First-principles data

## clean W(110) surface, surface W atom (bonded to 10 W, and to Si of the adsorbate; level with the adsorbate-free surface's top heavy atom) beside reacted Si(OEt)4 (split into C6H15O3Si (on W) and C2H5O (on W)), coverage = 0.88/nm2
r2SCAN ΔSCF on r2SCAN+rVV10 geometries results
remark: its lab check passed, but had no case like this; other products may be lower
W 4f7/2 core-level binding energy relative to EF (calibrated against one experimental peak): 30.85 eV
XPS chemical shift of W 4f7/2 from the substrate component: -0.54 eV
W 4f7/2 initial-state shift vs. the substrate line: -0.45 eV
core-hole screening contribution to the W 4f7/2 BE shift relative to the substrate signal: -0.09 eV

## gas-phase dissociative electron attachment e⁻ + Ir(Me-amd)(CO) → Ir(CO)⁻ + Me-amd, Me-amd: N,N'-dimethylacetamidinato
ωB97M-V//ωB97X-D3(BJ) results
remark: not checked against measurements
thermochemical reaction threshold ΔE(0 K): 2.55 eV